First-principles data

r2SCAN, against HSE06's band edges gives a Mg dopant on a Sc site (MgSc) in orthorhombic ScLaO<sub>3</sub> a depth of the donor charge transition level from the CBM of 5.29 eV, a trap depth of the deepest defect level, relative to the nearest band edge of 0.66 eV and an acceptor level above the VBM of 0.66 eV.